Simulation summary

compound & symmetry & case & theory & remark & specific surface energy [J/m^2] \\
\hline
Mg$_2$Pd$_4$In$_3$ & P-3m1, no. 164 & (11-20)-oriented surface, 4.5-Å-thick slab & DFT-r2SCAN & - & 0.93 \\
RbCaCO$_3$F & P-6m2, no. 187 & (11-20)-oriented surface, 5.1-Å-thick slab & DFT-PBEsol & - & 0.40 \\
TiVCoAl & F-43m, no. 216 & (110)-oriented surface, 6.3-Å-thick slab & DFT-PBEsol & - & 2.37 \\
Zr$_4$NiBi$_2$ & I4/mcm, no. 140 & (101)-oriented surface, 4.6-Å-thick slab & DFT-r2SCAN & - & 1.25 \\
MoPt$_4$ & I4/m, no. 87 & (100)-oriented surface, 12.4-Å-thick slab & GAM & doubtful: it includes the strain energy of another functional's geometry & 2.38 \\
Ca$_2$Zn$_3$Al & P6$_3$/mmc, no. 194 & (10-10)-oriented surface, 14.5-Å-thick slab & DFT (LDA) & doubtful: it includes the strain energy of another functional's geometry & 1.27 \\
AgSn$_2$Bi & P2$_1$/m, no. 11 & (010)-oriented surface, 13.0-Å-thick slab & DFT-PBEsol & - & 0.63 \\
Ca$_2$BiF & P4/nmm, no. 129 & (100)-oriented surface, 11.6-Å-thick slab & HSEsol+SOC & doubtful: it includes the strain energy of another functional's geometry & 0.64 \\
LiIO3 & P63 & (10-10) surface, 14.0 Å film & SevenNet-0 (machine-learned potential) & - & 0.36 \\
TlAuI$_6$ & C2/m, no. 12 & (100)-oriented surface, 7.2-Å-thick slab & r²SCAN+SOC & doubtful: it includes the strain energy of another functional's geometry & 0.17 \\
Zr$_2$Nb$_2$C$_3$ & R-3m, no. 166 & (11-20)-oriented surface, 4.8-Å-thick slab & DFT-PBEsol & - & 2.98 \\
MgVCo$_2$ & P4/mmm, no. 123 & (110)-oriented surface, 4.0-Å-thick slab & r²SCAN+rVV10 & doubtful: it includes the strain energy of another functional's geometry & 2.17 \\
InSn & I4$_1$/amd, no. 141 & (110)-oriented surface, 8.6-Å-thick slab & DFT-PBEsol & - & 0.52 \\
Zr2CS MAX phase & P63/mmc & (11-20) surface, 6.8 Å film & PET-MAD-S 1.6 (machine-learned potential) & - & 2.33 \\
ScNbN$_2$ & P6$_3$/mmc, no. 194 & (11-20)-oriented surface, 4.6-Å-thick slab & mBEEF & doubtful: it includes the strain energy of another functional's geometry & 2.78 \\
TaPtCuZn & F-43m, no. 216 & (110)-oriented surface, 4.3-Å-thick slab & PET-MAD-S 1.6 (machine-learned potential) & - & 1.81 \\